DFT results

When BaSr4O5 in C2/m is calculated with HSEsol, the calculated minimum vertical gap between the valence and conduction bands is 4.30 eV, the density is 5.42 g/cm3 and the energy above the convex hull of competing phases is 16 meV atom⁻¹.
We ran HSE06 on PaBO4 in I41/a and found that its calculated minimum vertical gap between the valence and conduction bands is 3.98 eV.
We ran PBE on LaWN3 in R-3c (non-spin-polarized) and found that its density is 9.45 g/cm3, its cohesive energy is 6.66 eV/atom and its Fermi-level density of states is 0.16 per eV per atom.
We ran r²SCAN on CsTlIn2Te4 in I422 and found that its magnetic moment per atom is 0.00 μ_B/atom.
We ran r2SCAN+rVV10 on CuTe2F in P21 and found that its average volume per atom is 23.1 A^3/atom.
In the lab, Ir3Si (I4/mcm) shows a formation enthalpy of -36.7 kcal/mol (298 K). We ran r²SCAN on Ir3Si in Pnma and found that its formation enthalpy is -0.31 eV/atom.
We ran r2SCAN+U on CsFeVO4 in C2 and found that its density is 3.59 g/cm3 and its energy above the convex hull of competing phases is 12 meV atom⁻¹.
We ran r²SCAN on Rb5Lu(O2)4 in I222 and found that its magnetic moment per atom is 0.00 μ_B/atom.
We ran a fit to the RPA's screening (on r2SCAN's bands) on YbClF in P4/nmm and found that its range-separation parameter of the model dielectric function is 1.42 Å⁻¹.
When Li2ThN2 in P-3m1 is calculated with HSE06+D3, the magnetic moment per atom is 0.00 μ_B/atom.
We ran PBEsol+DMFT at 600 K with a fixed double counting on Co5Pd in P4/nmm and found that its percentage of magnetic-ion-derived states at the poorer edge of the DMFT gap Eg, reported as 0 if Eg is zero or set by a wide band is 0.0 % and its DMFT average long-lived local moment per Co atom is 1.2 μ_B.
When TlSc(SO4)2 in P-3m1 is calculated with r²SCAN, the average volume per atom is 15.9 A^3/atom.